{"formula": "Zr4MoC5", "sg": "R-3m", "case": "temperature: 1600", "xc": "PET-MAD, by classical dynamics", "mean linear thermal expansion coefficient from 300 to 1600 K by molecular dynamics with a universal interatomic potential [ppm/°C]": 7.8}
{"formula": "Sc3TaN4", "sg": "Cmmm", "case": "temperature: 1600", "xc": "PET-MAD, by classical dynamics", "mean linear thermal expansion coefficient from 300 to 1600 K by molecular dynamics with a universal interatomic potential [ppm/°C]": 9.4}
{"formula": "barium indium chromium oxide Ba₃InCrO₆", "sg": "R3̄c", "case": "temperature: 1600", "xc": "PET-OMat, by classical dynamics", "mean linear thermal expansion coefficient from 300 to 1600 K by molecular dynamics with a universal interatomic potential [ppm/°C]": 18.6}
{"formula": "magnesium tantalum nitride MgTa₂N₄", "sg": "Cmcm", "case": "temperature: 1600", "xc": "PET-MAD, by classical dynamics", "mean linear thermal expansion coefficient from 300 to 1600 K by molecular dynamics with a universal interatomic potential [ppm/°C]": 10.9}
{"formula": "Sr2AlSbO6", "sg": "Fm-3m", "case": "temperature: 1600", "xc": "PET-MAD, by classical dynamics", "mean linear thermal expansion coefficient from 300 to 1600 K by molecular dynamics with a universal interatomic potential [ppm/°C]": 13.4}
{"formula": "Ni₂B (dinickel boride)", "sg": "I4/mcm", "case": "temperature: 1600", "xc": "PET-MAD, by classical dynamics", "mean linear thermal expansion coefficient from 300 to 1600 K by molecular dynamics with a universal interatomic potential [ppm/°C]": 14.7}
{"formula": "ZrNbSi", "sg": "Pnma", "case": "temperature: 1600", "xc": "PET-MAD, by classical dynamics", "mean linear thermal expansion coefficient from 300 to 1600 K by molecular dynamics with a universal interatomic potential [ppm/°C]": 7.6}
{"formula": "ZrCu₂Al₅ intermetallic", "sg": "I4/mmm", "case": "temperature: 1600", "xc": "PET-MAD, by classical dynamics", "mean linear thermal expansion coefficient from 300 to 1600 K by molecular dynamics with a universal interatomic potential [ppm/°C]": 18.7}
{"formula": "Ti5Si4", "sg": "P41212", "case": "temperature: 1600", "xc": "PET-MAD, by classical dynamics", "mean linear thermal expansion coefficient from 300 to 1600 K by molecular dynamics with a universal interatomic potential [ppm/°C]": 10.6}
{"formula": "TaW₇ intermetallic", "sg": "Im3̄m", "case": "temperature: 1600", "xc": "PET-MAD, by classical dynamics", "mean linear thermal expansion coefficient from 300 to 1600 K by molecular dynamics with a universal interatomic potential [ppm/°C]": 6.0}